## trigonal PbSiCSn (P3m1)
PET-OMat-S (machine-learned potential) results
average volume per atom: 23 Å3/atom

## tetragonal RbAsTe₂ (P4/mbm)
PET-MAD-S 1.6 (machine-learned potential) results
wavenumber of the lowest-lying optical phonon at the Brillouin zone centre (negative if imaginary): -121.9 1/cm

## monoclinic TaAsO (P2₁/c)
r2SCAN results
average volume per atom: 16 Å3/atom

## monoclinic LiNa₂As₃S₆ (P2/m)
PBE results
density: 3.504 g cm⁻³
average distance from each atom to its closest neighbor: 2.528 Å
unit cell dimension a: 6.413 Å
cell length b: 3.767 Å
unit-cell edge length c: 9.229 Å
angle between the a and c axes of the conventional cell: 92.34 deg

## tetragonal V₂HfH₄ (I4₁/a), -2% (100) biaxial strain
PBE results
average volume per atom: 8 Å3/atom

## tetragonal Ge₂PbSiN₄ (I4̄)
PET-OMAD-S (machine-learned potential) results
wavenumber of the lowest-lying optical phonon at the Brillouin zone centre (negative if imaginary): -232.7 1/cm

## Hf3TaS6Se2, sheet, +1.5% biaxial strain in its plane
PBEsol results
electron work function: 5.2 eV

## cubic Sn₃Y (Fm3̄m)
PET-OMat-S (machine-learned potential) results
wavenumber of the lowest-lying optical phonon at the Brillouin zone centre (negative if imaginary): 64.46 1/cm